monoclinic HfO$_2$ (P2$_1$/c, monoclinic), Ti–Si defect pair (Ti$_\text{Hf}$–Si$_\text{Hf}$), charge -1, spin 1/2, about C1 symmetry, nucleus: Hf with 7 O at 2.06 to 2.24 Å, 3.34 Å from the atom with the most spin by r2SCAN on HSE06 geometries (remark: hardly checked against measurements for such a metal; the isotropic part lacks core polarization) -> A$_{iso}$(¹⁷⁷Hf) 5.82 MHz, dipolar ¹⁷⁷Hf hyperfine coupling constant T (A∥ = a$_{iso}$ + 2T) -0.18 MHz
amorphous ternary oxide containing indium and zinc in a mole ratio of 1 to 5, Zn atom (bonded to 4 O at 1.99 to 2.04 Å), melt-quench model no. 6, without defects by DFT-r2SCAN (remark: such values missed their lab check; a learned potential made the glass) -> nuclear quadrupole coupling constant C_Q of ⁶⁷Zn -12.8 MHz, electric field gradient asymmetry parameter 0.65
H$_2$O adsorbate on Ir(211) with an existing adlayer of 1.6 C5H4Me per nm², lateral cell area: 1.82 nm² by rev-vdW-DF2 (remark: this method missed its lab check on clean surfaces) -> energy of adsorption (negative = exothermic) -0.64 eV
AlAs (F-43m, cubic), Si_As at the As core of the 90° Shockley partial dislocation, Burgers vector 1/6⟨112⟩, line along ⟨110⟩, glide plane (111), core structure: glide set, with the double-period reconstruction, one defect per 16.1 Å of line by DFT-r2SCAN (remark: this method missed its lab check in Si; includes the potential of a charged line, which depends on the cell) -> segregation energy to the dislocation for charge state -1, sign chosen so that positive means attraction 1.27 eV
polar orthorhombic (Pca21) HfO2 with Ba on 3.12% of the cation sites and Ta on 6.25% of the cation sites, stress-free, one quasi-random Hf29Ta2BaO64 cell, uniform polarization reversal with oxygen crossing the cation planes, through Pbcm by r2SCAN+rVV10 (remark: this method missed its lab check; real films switch at far lower fields) -> intrinsic E$_c$ from the steepest slope of the path (forward) 17.4 MV/cm, intrinsic coercive field from the maximum slope of the switching path, backward 18.2 MV/cm
Si0.5Ge0.5(100)-(2×1), with one H on each dimer atom, etch step (*Ge)2(*SiH)Ge• + CH2F2(g) → (*Ge)2(*SiH)GeF + CH2F(g) (the dangling bond taking F from CH2F2), 1.22 nm² cell by HSE06-D3(BJ)//r2SCAN+rVV10 with a CCSD(T) cluster correction (remark: not checked against measurements; one random arrangement of the alloy) -> pre-reaction adsorption energy (negative = favorable) -0.17 eV, ΣE(isolated products) − ΣE(isolated reactants) 0.40 eV, energy change on forming the adsorbed products from the separated reactants 0.18 eV, desorption energy E$_{des}$ of the volatile product 0.22 eV
HfZrO$_4$ (Pc, monoclinic), Y–C defect pair (Y$_\text{Zr}$–C$_\text{O}$), polar orthorhombic phase, alternating Hf/Zr (001) layers, charge state +1, O site coordinated by 2 Zr (2.04–2.16 Å) and 1 Hf (2.13 Å) by DFT-r2SCAN (remark: such values missed their lab check) -> O 1s E$_B$(defective) − E$_B$(pristine) in the initial-state picture for an atom 2.3 Å from the defect centre 1.70 eV, O 1s E$_B$(defective) − E$_B$(pristine) in the initial-state picture for an atom 2.4 Å from the defect centre -0.02 eV, O 1s E$_B$(defective) − E$_B$(pristine) in the initial-state picture for an atom 2.5 Å from the defect centre -0.25 eV, O 1s E$_B$(defective) − E$_B$(pristine) in the initial-state picture for an atom 2.6 Å from the defect centre 1.68 eV, O 1s E$_B$(defective) − E$_B$(pristine) in the initial-state picture for an atom 2.7 Å from the defect centre 0.25 eV, O 1s E$_B$(defective) − E$_B$(pristine) in the initial-state picture for an atom 2.9 Å from the defect centre -0.17 eV
GaN(10-10) with OH singly capping each uppermost Ga and H singly capping each uppermost N, 4.1 OH per nm² of which are substituted by F, reaction OH(surface) + 1/2 F2(g) → F(surface) + 1/2 O2(g) + 1/2 H2(g), A = 0.99 nm² per surface cell by RPBE//r2SCAN+rVV10 (remark: not checked against measurements) -> mean energy of reaction for building up this coverage from zero -0.67 eV
otherwise clean Si0.75Ge0.25(001)-2×1, band of the bend of SiH bonded to three Si (2 modes per cell) at the reacting site before the step Cl* + H* → HCl(g) (at neighbouring atoms of two dimers in one row (Si-Cl and Si-H)), A$_{cell}$ = 2.4 nm² by DFT-PBEsol (remark: not checked against measurements) -> out-of-plane IR intensity per cell 0.0 km/mol
*Hf(NH$_2$)Br$_4$ → *Hf(NH)Br$_4$ + *H on the Hf/N-terminated HfN(100) facet by rev-vdW-DF2 (remark: this method missed its lab check) -> activation energy (E$_a$) relative to the adsorbed reactant state 1.33 eV
10-cation-layer α-Ga$_2$O$_3$(10-10) slab (corundum, R-3c) in vacuum, indexed with a = 5.0 Å, b = 5.0 Å, c = 13.4 Å, coverage of 3 HF per 67 Å² on each surface by r2SCAN+rVV10 (remark: not checked against measurements) -> average bond length in cation layer 1 from the surface (averaged over both surfaces) 1.920 Å, average bond length in cation layer 2 from the surface (averaged over both surfaces) 1.970 Å, average bond length in cation layer 3 from the surface (averaged over both surfaces) 1.974 Å, average bond length in cation layer 4 from the surface (averaged over both surfaces) 1.984 Å, average bond length in cation layer 5 from the surface (averaged over both surfaces) 1.984 Å
amorphous ternary oxide containing gallium and zinc in a mole ratio of 1 to 2, Zn atom (bonded to 4 O; 2.39 Å from the defect) at interstitial H (charge -1; as a hydroxyl; nearest metals Zn at 2.3 Å, Zn at 2.4 Å, Zn at 2.4 Å, Zn at 2.7 Å and Ga at 2.9 Å) by DFT-r2SCAN (remark: such values missed their lab check; a learned potential made the glass; it may ionize in a larger cell; metals trap two of the electrons, and in HSE06 such forms are almost never as stable as charge +1; includes a lasting rearrangement of the glass) -> nuclear quadrupole coupling constant C_Q of ⁶⁷Zn -24.6 MHz, electric field gradient asymmetry parameter 0.22